{"compound": "the coincidence interface of Cu(001) with TiN(001)", "system": "matched at 13:9 surface cells, rotated by 33.7°, TiN strained by 1.5% and 1.5%", "method": "RPBE", "remark": "the same calculation in r2SCAN missed its lab check; an idealized interface", "work of adhesion [J/m²]": 0.73, "work of separation (each face keeping its interfacial atoms) [J/m²]": 0.82}
{"compound": "C2H6 adsorbed on a free monolayer of MoS2, with one top S in 16 missing", "system": "coverage 0.72 per nm², intact", "method": "r2SCAN+rVV10", "shortest nonbonded distance from adsorbate H to surface Mo [Å]": 3.56, "largest change in C-H bond length on adsorption [Å]": 0.002, "largest change in C-C bond length on adsorption [Å]": 0.000}
{"compound": "intermediate in the gas-phase exchange of ligands between TiBr4 and Al(CH3)2Cl to give TiBr3Cl and Al(CH3)2Br", "system": "total spin 0, having both the existing and the new bonds", "method": "r2SCAN-D4//ωB97X-D3(BJ)", "remark": "not checked against measurements", "enthalpy at 298 K relative to the separated reactants [kJ/mol]": -41.7}
{"compound": "Si(110), with one H on each top Si atom", "method": "HSE06//r2SCAN+rVV10", "remark": "a thin slab's edges, which may be those of its other face", "valence band maximum relative to the vacuum level [eV]": -5.05, "conduction band minimum relative to the vacuum level [eV]": -3.41}